Simulation summary

reaction intermediate of MoO2I2 + BH3 → MoH(O)2I + BH2I (ligand exchange, gas phase), singlet, with both the reactant and the product bonds by ωB97X-D3(BJ) => r(Mo–I) of the scissile bond 2.75 Å, molybdenum-iodine bond order from Mayer analysis for the bond that the reaction breaks 0.66, r(B–H) of the scissile bond 1.23 Å, boron-hydrogen bond order from Mayer analysis for the bond that the reaction breaks 0.79, r_Mo–H (bond formed during the reaction) 2.15 Å, Mayer bond order for the molybdenum–hydrogen bond established in the course of the reaction 0.16
Al-terminated RuAl(100) with one Al atom in the surface plane replaced by Cu by rev-vdW-DF2 (remark: this method missed its lab check on pure metals) => reaction energy ΔE for host + Cu(s) → Cu-substituted host + Al(s) 1.37 eV, segregation energy relative to the equivalent site 5.8 Å below the surface (negative if this site is favored) -0.94 eV
tetragonal (P42/nmc) HfO2:Al with Al at a cation-site fraction of 12.5% and compensating V_O at an O-site fraction of 3.12%, on a (111) polar-phase template at +2% epitaxial strain, in its own energetically favored orientation, one Hf28Al4O62 quasirandom configuration by r²SCAN+rVV10 (remark: the tetragonal cell is distorted, and is tetragonal only on average) => volume/cation 33.37 Å³, in-plane film stress, averaged over the two in-plane directions (tensile > 0) 2.3 GPa
the Σ15 (5-12)[11-2] symmetric tilt grain boundary in bcc Nb by DFT-r2SCAN => smallest distance between two Nb atoms 2.53 Å
bare WC(0001), ending in W, MoCl5 adsorbed on a full inhibitor layer of aniline (bound by aniline → C6H6N* + ½ H2; 3.4 per nm²), less one molecule per cell,, 0.88 nm² surface unit cell by transition-state theory on r²SCAN+rVV10 (remark: not checked against measurements; with estimated vibrations) => Arrhenius activation energy for molecular desorption (400 °C) 3.97 eV, log10 of the attempt frequency for molecular desorption in s⁻¹ at 400 °C 19.0, log10 of the molecular desorption rate constant in s⁻¹ at 250 °C -19.3, log10 of the molecular desorption rate constant in s⁻¹ at 400 °C -10.7, log10 of the molecular desorption rate constant in s⁻¹ at 550 °C -5.3
amorphous 3:1:2 indium-gallium-zinc oxide, Ga atom (bonded to 5 O; 2.98 Å from the defect) at interstitial H (charge -1; as a hydroxyl; nearest metals Zn at 2.2 Å, In at 2.4 Å, In at 2.6 Å, In at 2.7 Å and Ga at 3.0 Å) by HSE06 on r²SCAN geometries (remark: such values missed their lab check; a learned potential made the glass; metals trap two of the electrons, and in HSE06 such forms are almost never as stable as charge +1) => C_Q (e²qQ/h) of ⁷¹Ga -22.7 MHz
O in place of N at the 180° domain wall on (10-10) in wurtzite AlN, the zigzag inversion boundary IDB*, at +4% biaxial strain across the polar axis, charge +1, one defect per 94 Å² of wall, wall moving held flat by PBEsol on r²SCAN+rVV10 geometries (remark: not checked against measurements; uncorrected for its images' field, which can attract the wall) => activation energy of the single wall step that crosses the defect, taken in the easier direction 1.634 eV, harder-direction activation barrier for a domain-wall step across the defect 1.770 eV, overall barrier to wall passage through the defect, lower-barrier direction 1.862 eV, maximum cumulative energy rise as the domain wall passes the defect, harder direction 1.867 eV
amorphous 2:2:1 indium-gallium-zinc oxide, Ga atom (bonded to 4 O at 1.81 to 1.90 Å), quenched sample no. 2, free of defects by r²SCAN with semicore states (remark: such values missed their lab check; a learned potential made the glass) => C_Q (e²qQ/h) of ⁷¹Ga 23.0 MHz
amorphous 10:1:1 indium-gallium-zinc oxide, O atom (bonded to 3 In and 1 Zn; 3.93 Å from the defect) at an O vacancy (charge +2; the missing O was bonded to 4 In; nearest metals In at 2.2 Å, In at 2.5 Å, In at 2.6 Å, In at 2.6 Å and In at 3.7 Å) by LAK on r²SCAN geometries (remark: such values missed their lab check; a learned potential made the glass) => ¹⁷O NMR quadrupolar coupling parameter C_Q 3.23 MHz
antipolar Pbca Hf0.5Zr0.5O2 with a cation-site Sn fraction of 6.25% and an uncompensated O-site vacancy fraction of 3.12%, relaxed lattice parameters and positions (zero stress), one Hf15Zr15Sn2O62 SQS, no configurational averaging by HSE06 on r²SCAN+rVV10 geometries (remark: not checked against measurements) => total energy relative to the ferroelectric orthorhombic phase (Pca21) -3.6 meV per formula unit
La-doped wurtzite GaN with La on 8.33% of cation sites, (0001) growth plane, 0% biaxial strain, disorder represented by a single quasi-random Ga44La4N48 supercell by DFT-PBEsol (remark: not checked against measurements) => longitudinal acoustic velocity along c (open circuit) 7.24 km s⁻¹
a-InGaZnO4 model prepared by cooling at 270 K/ps, In atom (bonded to 6 O at 2.10 to 2.27 Å), quenched sample no. 2, free of defects by r²SCAN with semicore states (remark: such values missed their lab check, which had only other elements; a learned potential made the glass) => ¹¹⁵In NMR quadrupolar coupling parameter C_Q -207 MHz
gas-phase reaction SnMe3(CH2SiMe3) → SnMe3 + CH2SiMe3 by a collision-limit estimate on r²SCAN-D4//PBE0-D3(BJ) (remark: not checked against measurements) => maximum possible log10 k∞ at 200 °C, k∞ in s⁻¹ -9.4, maximum possible log10 k∞ at 300 °C, k∞ in s⁻¹ -4.2, maximum possible log10 k∞ at 400 °C, k∞ in s⁻¹ -0.6
MgZr2 (R-3m, No. 166), r²SCAN geometry by r²SCAN + SOC + Boltzmann transport with a constant relaxation time (remark: the same calculation in r2SCAN missed its lab check on Hall coefficients for a constant mean free path; the mean Hall coefficient's sign depends on the scattering that is assumed; so anisotropic that a polycrystal's value can lie far from the mean) => ordinary low-field Hall coefficient RH for B ∥ a at 295 K (negative for electrons) -6.96 ×10⁻¹⁰ m³/C, RH (ordinary, B → 0, B ∥ c, T = 295 K, negative if electron-like) -5.47 ×10⁻¹⁰ m³/C, ordinary RH at 295 K (low-field limit, directional average, negative if electron-like) -6.47 ×10⁻¹⁰ m³/C
unimolecular decomposition of SnH3(NCO)(g) to SnH2(NCO)(g) and H(g) by ωB97M-V//ωB97X-D3(BJ) (remark: not checked against measurements) => energy required to break the bond at T = 0 K 3.15 eV
amorphous SiO2 with an amorphous HfO2 overlayer, O atom (bonded to 1 Si at 1.63 Å and 2 Hf at 2.08 to 2.22 Å; 4.7 Å from the defect's centre; 1.0 Å into the amorphous HfO2 from the interface) at an O vacancy (charge -2; 3.1 Å into the amorphous SiO2 from the interface) in a stack by HSE06 ΔSCF (remark: atoms' shifts narrowly missed their lab check; one small model of the interface) => change in the same atom's O 1s binding energy on introducing the defect -0.68 eV